When the reaction O-H* + Ir(MeCp)(chd) → O-Ir(chd)* + MeCpH (Ir(MeCp)(chd) = (1,3-cyclohexadiene)(methylcyclopentadienyl)iridium) at a full inhibitor layer of (dimethylamino)trimethylsilane (bound by SiMe3(NMe2) + H* → SiC3H9* + C2H7N; 0.7 per nm²) on methylated amorphous SiO2 (a model of SiOCH), with 2.8 Si-CH3 and 1.4 OH per nm² (1.45 nm² cell, gas at 10 Pa) is calculated with transition-state theory on optB88-vdW//r²SCAN+rVV10 (remark: not checked against measurements; one patch of a glass that a learned potential made; the slab may have a lower form; with estimated vibrations), the Arrhenius parameter E_a for the rate constant from the adsorbed state at 250 °C is 1.54 eV, the log10[k(250 °C)/s⁻¹] for the adsorbed precursor state reacting is -1.6, the common logarithm of the rate coefficient for the reverse process (per second) at 250 °C is 7.4, the Arrhenius-form activation energy for release of the gaseous product from the surface at 250 °C is 1.13 eV, the log10 of the rate coefficient for desorption of the gaseous product in s⁻¹ at 250 °C is 7.4 and the base-10 logarithm of the reactive sticking coefficient, 250 °C is -12.7.